First-principles data

compound; system; theory; remark; lg(k_fwd/s⁻¹) at 200 °C; lg(k_fwd/s⁻¹) at 300 °C; lg(k_fwd/s⁻¹) at 400 °C
the reaction Rh(cod)(Cp)* → Rh(cyclo[CCH2CH2CHCHCH2CH2CH])(Cp)* + H* on Rh(211) precovered with 11.2 H per nm²; 1.78 nm² cell, cod: 1,5-cyclooctadiene; harmonic transition-state theory on RPBE//rev-vdW-DF2; "an adsorbate's ring lies on the surface, and has nearly left its metal; the barrier may be too high, as the path starts above the reactants' lowest state; may be too fast, as any rise to the separated fragments isn't counted; the reactant is unbound in this method, so this means little"; -6.1; -2.9; -0.6
N2O(ads) → NO(ads) + N(ads) on acetylacetonate-covered Ir(111) (3.1 ligands/nm²); 1.61 nm² cell, acac: acetylacetonate; harmonic transition-state theory on rev-vdW-DF2; "this method missed its lab check on clean surfaces' barriers; an adsorbed state may be short-lived; the layer has a lower arrangement that the search missed; the barrier may be far too high, as the path may not begin at the reactant's lowest pose; the search may have missed a lower arrangement of the layer"; 2.7; 4.5; 5.8
reaction AlH3(N(CH3)3)* → AlH2(N(CH3)3)* + H* on Mo(110) precovered with 2.3 (Cp) per nm²; slab cell with a surface area of 1.75 nm²; harmonic transition-state theory on RPBE//rev-vdW-DF2; "it may split as it lands; may be too fast, as any rise to the separated fragments isn't counted"; 12.1; 12.3; 12.5
reaction Ru(CH2CHCHCH2)(PhEt)* → Ru(CH2CHCHCH)(PhEt)* + H* on Ru(0001) precovered with 0.6 PhEt per nm²; 1.59 nm² cell, PhEt: ethylbenzene; harmonic transition-state theory on RPBE//rev-vdW-DF2; "a bond is so stretched that an adsorbate may be little more than its pieces; may be too fast, as any rise to the separated fragments isn't counted"; 7.9; 8.7; 9.2